DFT results

C6N6O3 in P2_1 / r2SCAN+rVV10 (remark: doubtful) / directional harmonic mean hole mass ⟨1/mh*⟩⁻¹: 4.967 m₀
Zn2CaCs2S4 in C2/m, +1% uniaxial deformation along [010] / r2SCAN+D3(BJ)-ATM (remark: doubtful) / directional harmonic mean hole mass ⟨1/mh*⟩⁻¹: 0.896 m₀